DFT results

Formula  Symmetry  System  Functional  Remark  Result
tetragonal RuCo₂CuAl₄  No. 123  -  vdW-DF-cx  -  density of states within about 0.4 eV of the Fermi energy 0.367 states/eV per atom
orthorhombic NpAl₄  No. 74  -  SOGGA  not the ground state  density of states within about 0.2 eV of the Fermi energy 1.707 states/eV per atom; spin polarisation of the electronic states near the Fermi level 77.19 %; largest atomic spin magnetic moment 3.606 μB
hexagonal tricobalt nitride  -  -  HSE06  doubtful: the cell isn't fully relaxed  density of states within about 0.4 eV of the Fermi energy 0.204 states/eV per atom; spin polarisation of the electronic states near the Fermi level -69.04 %; largest atomic spin magnetic moment 2.110 μB
hexagonal CuIn(10-10) surface  No. 191  15.3-Å-thick slab  PBEsol  -  electron work function 4.39 eV
tetragonal Ta₂Ir₂Au  No. 127  neutral vacancy on the gold sublattice, 30-atom simulation cell  LDA  -  density of states within about 0.4 eV of the Fermi energy 0.627 states/eV per atom
Ag8As  I4/mmm  -  WC  -  density of states within about 0.4 eV of the Fermi energy 0.302 states/eV per atom
orthorhombic Ga₂B₃P₅  No. 44  silicon at the phosphorus position (next to 1 B), 1 out of 15  SevenNet-l3i5 (machine-learned potential)  -  energy of substitution 0.76 eV
rhombohedral ordered In₀.₁₂₅Ga₀.₈₇₅P  No. 160  -  LDA  -  calculated largest eigenvalue gap in the neighborhood of the Fermi level 0.936 eV; calculated energy gap between occupied and unoccupied states 0.936 eV
trigonal TiV₃C₂Ge₂  No. 156  neutral germanium on the vanadium site (site 2 of 3), 32-atom simulation cell  r²SCAN+D3(BJ)-ATM  -  density of states within about 0.4 eV of the Fermi energy 0.581 states/eV per atom
trigonal Y₂CI₂  No. 164  ultrathin sheet, 1L nanosheet  HSE12s+SOC  -  calculated smallest direct gap 1.588 eV; directionally averaged hole effective mass (harmonic mean) 0.283 m_e
orthorhombic ordered Ba₀.₅Ca₁.₅Ge(110) surface  No. 26  8.6-Å-thick slab  HSE06  -  calculated bandgap 0.47 eV
TiV2Ir  F-43m  Hf substituting for V (next to 4 Ti and 4 V), 1 in 16  HSE06  -  density of states within about 0.4 eV of the Fermi energy 0.650 states/eV per atom